TiHfB₃ (#63) by DFT-r2SCAN -> ε_1 at 633 nm 7.2, imaginary part of the relative permittivity at 633 nm 18
SrNi6Zn6 (Immm) by DFT-r2SCAN -> ε_1 at 633 nm -9.0, imaginary part of the relative permittivity at 633 nm 17